Simulation summary

HSE06 on r²SCAN geometries run on amorphous In-Ga oxide (In:Ga = 1:5), Ga atom (bonded to 4 O; to 5 O without the defect; 2.77 Å from the defect) at interstitial H (charge +1; as a hydroxyl; nearest metals Ga at 2.3 Å, Ga at 2.6 Å, Ga at 2.8 Å, Ga at 2.8 Å and Ga at 2.8 Å) (remark: such values missed their lab check; a learned potential made the glass) finished: ⁷¹Ga quadrupolar coupling constant C_Q = 12.3 MHz
LAK on r²SCAN geometries run on amorphous In-Ga-Zn-O (In:Ga:Zn = 1:4:1), Ga atom (bonded to 4 O; 3.28 Å from the defect) at an O vacancy (charge 0; the missing O was bonded to 1 In and 2 Ga; nearest metals Ga at 1.8 Å, In at 1.8 Å, Ga at 2.6 Å, Ga at 3.3 Å and Ga at 3.3 Å) (remark: such values missed their lab check; a learned potential made the glass) finished: ⁷¹Ga quadrupolar coupling constant C_Q = 9.7 MHz
LAK on r²SCAN geometries run on amorphous gallium-zinc oxide (2:1 Ga:Zn), Ga atom (neighbours O at 1.81, 1.83, 1.89 and 1.92 Å; nearest metal Ga at 2.72 Å; 3.09 Å from the defect) at interstitial H (charge +1; as a hydroxyl; nearest metals Zn at 2.3 Å, Ga at 2.4 Å, Zn at 2.8 Å, Ga at 3.0 Å and Ga at 3.1 Å) (remark: such values missed their lab check; a learned potential made the glass) finished: ⁷¹Ga quadrupolar coupling constant C_Q = -24.3 MHz, quadrupolar asymmetry parameter η_Q = 0.67
r2SCAN meta-GGA run on amorphous Ga2O3, Ga atom (bonded to 4 O; 3.29 Å from the defect) at an O vacancy (charge 0; the missing O was bonded to 3 Ga; nearest metals Ga at 1.4 Å, Ga at 1.7 Å, Ga at 2.3 Å, Ga at 3.3 Å and Ga at 3.4 Å) (remark: such values missed their lab check; a learned potential made the glass; includes a lasting rearrangement of the glass) finished: ⁷¹Ga quadrupolar coupling constant C_Q = -15.8 MHz, quadrupolar asymmetry parameter η_Q = 0.35
r2SCAN meta-GGA run on amorphous indium-gallium oxide (1:2 In:Ga), Ga atom (bonded to 5 O; to 4 O without the defect; 2.15 Å from the defect) at an O vacancy (charge +2; the missing O was bonded to 1 In and 2 Ga; nearest metals Ga at 2.1 Å, Ga at 2.4 Å, Ga at 2.8 Å, In at 3.2 Å and Ga at 3.4 Å) (remark: such values missed their lab check; a learned potential made the glass; includes a lasting rearrangement of the glass) finished: ⁷¹Ga quadrupolar coupling constant C_Q = 24.9 MHz, quadrupolar asymmetry parameter η_Q = 0.24
LAK on r²SCAN geometries run on amorphous gallium-zinc oxide (5:1 Ga:Zn), Ga atom (bonded to 4 O at 1.84 to 1.87 Å), quenched structure 4, no defects (remark: such values missed their lab check; a learned potential made the glass) finished: ⁷¹Ga quadrupolar coupling constant C_Q = 14.7 MHz